Calculated properties

| Crystal | Symmetry | Case | Theory | E$_{vac}$ − E$_{VBM}$ [eV] |
|---|---|---|---|---|
| Ga$_2$NP | - | (110)-oriented film, thickness: approx. 9 Å, indexing: ordered cell, substitution: As for outermost P | DFT (LDA) | 5.54 |
| LaMoO$_4$(010) surface | C2/c | slab thickness = 5.7 Å | DFT (r2SCAN) | 3.59 |
| InGaN2 | Pmc21 | (100) surface, 8.3 Å film | DFT (LDA) | 5.55 |
| cadmium silicon diphosphide (CdSiP$_2$) | I$\bar{4}$2d | (110)-oriented surface, slab thickness = 6.0 Å | HISS+SOC | 6.03 |
| SnN2 | Pa-3 | (001) surface, 12.7 Å film | TASK | 3.90 |
| CaGe$_2$As$_2$ | R$\bar{3}$m | freestanding sheet, 3-layer | r2SCAN+rVV10 | 3.86 |
| Mg$_2$Sn$_2$GeO$_8$(100) surface | C2/m | slab thickness = 15.0 Å | HISS | 7.99 |
| Cu$_2$SnCl$_6$ | - | point defect $\mathrm{Au_{Cu}}$ in a sheet, substitution level 1/8 | DFT (PBEsol) | 6.00 |